Computed values

Crystal, Symmetry, Functional, Result
BiYTe2, Cmcm, r2SCAN, solar absorptance of a flat surface 49 %; quasi-static Q_LSPR (−ε1/ε2) at 633 nm 0.00; reflectivity at 633 nm 51 %; reflectance difference between polarizations at 633 nm 18 points
Lu2B, P-3m1, r2SCAN, solar absorptance of a flat surface 44 %; quasi-static Q_LSPR (−ε1/ε2) at 633 nm 0.33; reflectivity at 633 nm 55 %; reflectance difference between polarizations at 633 nm 2 points; median-to-maximum ratio of the plasma frequencies along the three principal axes 1